When tetragonal MgSrF4 in P4/mmm is calculated with GGA-PBEsol, the directional harmonic mean hole mass ⟨1/m_h*⟩⁻¹ is 2.071 m₀.
We ran optB88-vdW on cubic ordered ZnTe0.75Se0.25 in P-43m and found that its directional harmonic mean hole mass ⟨1/m_h*⟩⁻¹ is 0.183 m₀.
When tetragonal TaSbO5 in I4mm is calculated with r²SCAN+rVV10 (remark: doubtful), the directional harmonic mean hole mass ⟨1/m_h*⟩⁻¹ is 1.445 m₀.
We ran DFT-LDA on tetragonal ordered SnHf0.5Zr0.5O3 in P4/mmm (remark: doubtful) and found that its directional harmonic mean hole mass ⟨1/m_h*⟩⁻¹ is 0.375 m₀.
We ran GGA-PBE on Li2NiH4 in I4/mmm and found that its directional harmonic mean hole mass ⟨1/m_h*⟩⁻¹ is 2.153 m₀, its arithmetic mean of the Voigt and Reuss shear moduli is 14.41 GPa, its polycrystalline Young's modulus (Hill) is 37.39 GPa, its second-order elastic constant C11 is 90.73 GPa and its second-order elastic constant C12 is 4.59 GPa.
We ran GGA-PBEsol on hexagonal ZrSiO4 in P-6m2 (cell parameters taken from GeSiO4) and found that its directional harmonic mean hole mass ⟨1/m_h*⟩⁻¹ is 1.885 m₀.
When Tl4Ga4SSe7 in P3m1 is calculated with r²SCAN+D3(BJ), the directional harmonic mean hole mass ⟨1/m_h*⟩⁻¹ is 0.311 m₀.
When monoclinic NbTaAgLiO6 in C2 is calculated with optB88-vdW, the directional harmonic mean hole mass ⟨1/m_h*⟩⁻¹ is 2.321 m₀.
We ran GGA-PBEsol on Tl2CsScF6 in I4/m (at 8 GPa) (remark: doubtful) and found that its directional harmonic mean hole mass ⟨1/m_h*⟩⁻¹ is 1.840 m₀.
When trigonal Ge2SbScTe5 in P3m1 (-1% [1-100] uniaxial strain) is calculated with GLLB-SC, the directional harmonic mean hole mass ⟨1/m_h*⟩⁻¹ is 0.125 m₀.
When orthorhombic Ga2InN3 in C222_1 is calculated with GGA-PBEsol, the directional harmonic mean hole mass ⟨1/m_h*⟩⁻¹ is 0.249 m₀.
We ran DFT-LDA on rhombohedral MnCl3 in R3 (remark: doubtful: the gap is so narrow that the bands may be inverted) and found that its directional harmonic mean hole mass ⟨1/m_h*⟩⁻¹ is 3.794 m₀.
We ran r²SCAN+rVV10 on a sheet of InGaTe2 (remark: doubtful) and found that its directional harmonic mean hole mass ⟨1/m_h*⟩⁻¹ is 0.259 m₀.
When w-BN in P63mc (-3% uniaxial strain along [0001]) is calculated with DFT-LDA, the directional harmonic mean hole mass ⟨1/m_h*⟩⁻¹ is 0.777 m₀, the strain energy is 18.67 meV atom⁻¹ and the uniaxial stress σ (positive in tension) is -35.65 GPa.
We ran GGA-PBEsol on rhombohedral VInC2 in R3m (remark: doubtful) and found that its directional harmonic mean hole mass ⟨1/m_h*⟩⁻¹ is 0.745 m₀.
When trigonal ordered GaP0.5As0.5 in P3m1 (+3% [11-20]/[1-100] shear strain) is calculated with GGA-PBEsol, the directional harmonic mean hole mass ⟨1/m_h*⟩⁻¹ is 0.160 m₀, the strain energy is 2.905 meV atom⁻¹ and the shear component of the stress tensor is 1.452 GPa.
We ran GGA-PBEsol on tetragonal ordered CsTlBr0.5Cl2.5 in I4mm (-3.6% [100] uniaxial strain, lateral dimensions fixed) (remark: doubtful) and found that its directional harmonic mean hole mass ⟨1/m_h*⟩⁻¹ is 0.521 m₀.
When cubic ZrPbO3 in Pm-3m (pressure: 5 GPa) is calculated with rev-vdW-DF2 (remark: doubtful), the directional harmonic mean hole mass ⟨1/m_h*⟩⁻¹ is 1.569 m₀.
When monoclinic ZnCd5S5Se in P2 (+3% [001] uniaxial strain) is calculated with DFT-LDA, the directional harmonic mean hole mass ⟨1/m_h*⟩⁻¹ is 0.224 m₀.
When rhombohedral ordered Hf0.4Zr0.2Ti0.4O2 in R3m is calculated with r²SCAN, the directional harmonic mean hole mass ⟨1/m_h*⟩⁻¹ is 0.719 m₀.
We ran r²SCAN+D3(BJ) on orthorhombic ZnSn5O6 in Pmm2 (+2% [010] uniaxial strain) and found that its directional harmonic mean hole mass ⟨1/m_h*⟩⁻¹ is 0.826 m₀, its strain energy is 0.606 meV atom⁻¹ and its uniaxial stress σ (positive in tension) is 0.609 GPa.
When tetragonal HfMgO3 in P4mm is calculated with GGA-PBEsol (remark: doubtful), the directional harmonic mean hole mass ⟨1/m_h*⟩⁻¹ is 1.782 m₀.
When cubic PbCsI3 in Pm-3m is calculated with r²SCAN+D3(BJ), the directional harmonic mean hole mass ⟨1/m_h*⟩⁻¹ is 0.137 m₀, the arithmetic mean of the Voigt and Reuss shear moduli is 8.34 GPa, the polycrystalline Young's modulus (Hill) is 21.62 GPa, the second-order elastic constant C11 is 43.04 GPa and the second-order elastic constant C12 is 4.97 GPa.
We ran r²SCAN on LaB2O4Cl in P-1 (at 12 GPa) (remark: doubtful) and found that its directional harmonic mean hole mass ⟨1/m_h*⟩⁻¹ is 2.238 m₀.
When beta-AlLiH4 is calculated with LAK, the directional harmonic mean hole mass ⟨1/m_h*⟩⁻¹ is 3.696 m₀.
When PbCdSSe in R3m (-1.5% biaxial strain in the (0001) plane) is calculated with rev-vdW-DF2, the directional harmonic mean hole mass ⟨1/m_h*⟩⁻¹ is 0.475 m₀, the strain energy is 3.791 meV atom⁻¹ and the average of the two in-plane principal stresses (tension taken as positive) is -1.538 GPa.
When tetragonal ordered Al0.75In0.25N in I4/mmm is calculated with GGA-PBEsol (remark: doubtful), the directional harmonic mean hole mass ⟨1/m_h*⟩⁻¹ is 0.453 m₀.
When trigonal Al3As2P in P3m1 is calculated with DFT-LDA, the directional harmonic mean hole mass ⟨1/m_h*⟩⁻¹ is 0.278 m₀, the arithmetic mean of the Voigt and Reuss shear moduli is 43.10 GPa, the polycrystalline Young's modulus (Hill) is 109.7 GPa, the second-order elastic constant C11 is 146.3 GPa and the second-order elastic constant C12 is 51.98 GPa.
When tetragonal ordered Mg0.8Zn0.2Se in I4/m is calculated with GGA-PBE (remark: doubtful), the directional harmonic mean hole mass ⟨1/m_h*⟩⁻¹ is 0.644 m₀.
We ran DFT-LDA on tetragonal ordered Zn0.5Hg0.5I2 in P-4m2 and found that its directional harmonic mean hole mass ⟨1/m_h*⟩⁻¹ is 0.502 m₀.
When rhombohedral ordered PbS0.2Se0.4Te0.4 in R3m (+2.4% biaxial strain in (0001), no Poisson relaxation) is calculated with GGA-PBEsol, the directional harmonic mean hole mass ⟨1/m_h*⟩⁻¹ is 0.128 m₀, the strain energy is 11.37 meV atom⁻¹ and the average of the two in-plane principal stresses (tension taken as positive) is 2.461 GPa.
We ran GGA-PBE on monoclinic ordered Hf0.5Zr0.5SSe in Cm (+2.25% [001] uniaxial strain) and found that its directional harmonic mean hole mass ⟨1/m_h*⟩⁻¹ is 0.316 m₀.